{"formula": "Ga3AlN4", "sg": "Pmm2", "case": "O substituting for N (next to 1 Al and 3 Ga), 1 in 16", "xc": "MACE-MPA-0+D3(BJ) (machine-learned potential)", "energy of substitution [eV]": -2.03}
{"formula": "In2Se", "sg": "P6_3/mmc", "case": "neutral vacancy on the indium sublattice, 24-atom supercell", "xc": "DFT (r2SCAN)", "average outward displacement of the defect's nearest neighbors [angstrom]": -0.121, "greatest distance moved by any host atom [angstrom]": 0.323}
{"formula": "orthorhombic SnZnN2", "sg": "Pna2_1", "xc": "DFT (PBEsol)", "formation enthalpy [eV/atom]": -0.07}
{"formula": "CsHO", "sg": "Pnma", "case": "(100) slab, 11.0 Å slab", "xc": "HISS+SOC", "ionization potential (IP) [eV]": 5.10}
{"formula": "ScNa3F6", "sg": "P2_1/c", "case": "(001) slab, 16.2 Å slab", "xc": "HISS", "remark": "doubtful: it includes the strain energy of another functional's geometry", "surface energy per unit area [J m⁻²]": 0.41}
{"formula": "corundum-type V2O3", "case": "chlorine replacing oxygen, substituted fraction x = 1/24", "xc": "hybrid DFT (HSE06)", "spin polarisation near the Fermi level [%]": 99.95, "net spin magnetic moment per cell [μ_B]": 33, "maximum local spin moment [μ_B]": 1.728}
{"formula": "Ga4ZnMnO8", "sg": "F-43m", "xc": "BLYP", "computed band gap E_g [eV]": 0.74}
{"formula": "Ga3Zn3Hf", "sg": "R-3m", "case": "lead replacing gallium, substituted fraction x = 1/12", "xc": "optB88-vdW", "average DOS within approximately ±0.4 eV of the Fermi level [states/eV per atom]": 0.271}
{"formula": "Pb7S2Se2Te3", "sg": "C2/m", "case": "neutral vacancy on the tellurium sublattice (site 2 of 2), 42 atoms per supercell, pure elements as reference", "xc": "hybrid DFT (HSE06)", "remark": "doubtful: it includes the strain energy of another functional's geometry", "formation enthalpy [eV]": 2.32}
{"formula": "Cu3Cd2Si", "sg": "P6_3/mmc", "xc": "DFT (PBEsol)", "formation enthalpy [eV/atom]": -0.04}
{"formula": "PdRb2F3Cl", "sg": "Amm2", "case": "(110) slab, 5.3 Å slab", "xc": "DFT (r2SCAN)", "electron affinity χ [eV]": 3.18}
{"formula": "In3Se2S2", "sg": "C2/m", "case": "(010) slab, 5.8 Å slab", "xc": "hybrid DFT (HSE06)", "computed band gap E_g [eV]": 0.00}
{"formula": "Bi2Sn2Au3", "sg": "C2/m", "case": "arsenic replacing bismuth, 25% As doping", "xc": "r2SCAN+rVV10", "average DOS within approximately ±0.4 eV of the Fermi level [states/eV per atom]": 0.399}
{"formula": "ZnMgSr", "sg": "P4/nmm", "case": "(101) slab, 7.9 Å slab", "xc": "PBEsol+D3(BJ)", "average DOS within approximately ±0.2 eV of the Fermi level [states/eV per atom]": 0.780}
{"formula": "Zn2HgBe3Te6", "sg": "P3m1", "case": "neutral vacancy on the tellurium sublattice (next to 3 Be and 1 Hg), 36-atom supercell", "xc": "DFT (PBEsol)", "remark": "doubtful: a label or description may not fit the structure that was computed", "computed electronic gap between occupied and empty levels [eV]": 0.000}
{"formula": "In4GaAs3Sb2", "sg": "Cm", "case": "(010) surface, 6.6 Å film", "xc": "DFT (PBEsol)", "surface energy per unit area [J m⁻²]": 0.51}
{"formula": "SnNi2LaP", "sg": "P4/nmm", "xc": "DFT (LDA)", "average DOS within approximately ±0.2 eV of the Fermi level [states/eV per atom]": 0.621}
{"formula": "MgBaF4", "sg": "Cmc2_1", "case": "(010) slab, 21.9 Å slab", "xc": "HSE12", "remark": "doubtful: it includes the strain energy of another functional's geometry", "surface energy per unit area [J m⁻²]": 0.32}
{"formula": "Zn4Ir2Ca", "sg": "I4/mmm", "case": "(101) slab, 8.2 Å slab", "xc": "hybrid DFT (HSE06)", "remark": "doubtful: it includes the strain energy of another functional's geometry", "surface energy per unit area [J m⁻²]": 1.41}
{"formula": "hcp Rb", "sg": "P6_3/mmc", "case": "neutral monovacancy, 36-atom supercell", "xc": "DFT (PBEsol)", "average DOS within approximately ±0.4 eV of the Fermi level [states/eV per atom]": 0.882}
{"formula": "Zn3CdBe3S7", "sg": "R3m", "case": "neutral zinc-on-beryllium antisite (site 1 of 3), 42-atom supercell", "xc": "PBEsol0", "computed largest gap near E_F [eV]": 3.584, "computed electronic gap between occupied and empty levels [eV]": 3.584}
{"formula": "PuK2Cl6", "sg": "C2/m", "xc": "LDA+U", "maximum local spin moment [μ_B]": 4.335}
{"formula": "SnZnPdIr", "sg": "I-4m2", "case": "(100) slab, 10.3 Å slab", "xc": "DFT (LDA)", "workfunction [eV]": 4.52}
{"formula": "Sn4Pd3IrCa2", "sg": "P-4m2", "case": "magnesium replacing calcium, substituted fraction x = 1/8", "xc": "DFT (r2SCAN)", "average DOS within approximately ±0.4 eV of the Fermi level [states/eV per atom]": 0.421}
{"formula": "Ir4Mg2CdSi", "sg": "Fmm2", "xc": "r2SCAN+SOC", "average DOS within approximately ±0.4 eV of the Fermi level [states/eV per atom]": 0.416}
{"formula": "GeS2", "sg": "Pc", "case": "Pb substituting for Ge (site 1 of 6), 1 in 12", "xc": "DFT (PBEsol)", "lattice parameter a [angstrom]": 6.802, "b [angstrom]": 22.62, "unit-cell parameter c [angstrom]": 6.968, "average distance from the impurity site to the 4 nearest atoms [angstrom]": 2.499, "ΔV/V (per-atom volumes) [%]": 2.079}
{"formula": "trirutile VTa2O6", "case": "(100) slab, 9.5 Å slab", "xc": "DFT (r2SCAN)", "remark": "not the ground state", "average nearest-neighbour interatomic distance [angstrom]": 1.936, "geometric slab thickness excluding atomic radii [angstrom]": 9.348, "closest atom–atom distance [angstrom]": 1.811}
{"formula": "CrLaF6", "sg": "Fm-3m", "case": "(001) slab, 4.2 Å slab", "xc": "DFT (PBEsol)", "electron affinity χ [eV]": 4.08}
{"formula": "Nb5TaC6", "sg": "R32", "xc": "DFT (PBEsol)", "average DOS within approximately ±0.4 eV of the Fermi level [states/eV per atom]": 0.424}
{"formula": "Cd4SSe2Te", "sg": "I-42m", "case": "(100) slab, 9.2 Å slab", "xc": "hybrid DFT (HSE06)", "average nearest-neighbour interatomic distance [angstrom]": 2.530, "geometric slab thickness excluding atomic radii [angstrom]": 7.042, "closest atom–atom distance [angstrom]": 2.395}
{"formula": "CdZn8Se9", "sg": "P1", "case": "pair in the far arrangement", "xc": "rVV10+U", "remark": "doubtful: it includes the strain energy of another functional's geometry", "pair interaction energy (negative = attractive) [eV]": -0.013}
{"formula": "AuURbTe3", "sg": "Cmcm", "xc": "hybrid DFT (HSE06)", "net magnetization [Bohr magnetons per atom]": 0.33}